Compound	Space group	Theory	Remark	E$_f$ [eV per atom]
SrSn$_2$	C2/m	HSE06	doubtful: it includes the strain energy of another functional's geometry	-0.5
Y$_3$Ni$_2$AgAl$_3$	P$\bar{6}$2m	OFR2	doubtful: it includes the strain energy of another functional's geometry	-0.5